{"formula": "PtS2", "sg": "P-3m1", "case": "+1.6% biaxial strain in the (0001) plane, other dimensions held", "xc": "PET-MAD-S 1.6+D3(BJ) (machine-learned potential)", "remark": "doubtful: it relaxed to a cell whose proportions differ from the given one's by over 8%", "lowest optical phonon frequency at Γ (imaginary shown as negative) [cm⁻¹]": 298.4}
{"formula": "monoclinic MnSb2S4", "case": "under biaxial strain of -1.5% in the (001) plane", "xc": "LDA", "maximum atom-resolved spin moment [μ_B]": 4.130}